We ran r²SCAN on MgMnAs (space group P-62m, hexagonal) and found that its magnetization M is 0.00 μ_B/atom.